Formula	System	Theory	Remark	Mean Ti ECoN	Average Ti–ligand distance in the first coordination shell [Å]	Mean Ti Bader charge [e]	Average bond vector change in regions remote from the dopants [Å]
a free-standing (101) film of 6 cation layers cut from tetragonal (P42/nmc) ZrO2	indexed on a 3.6 × 3.6 × 5.2 Å cell, bare, doped with 1 Ti for Zr per 45 Å² cell, dopants in the outermost cation layer	r2SCAN+rVV10	not checked against measurements	3.3	1.843	2.26	0.01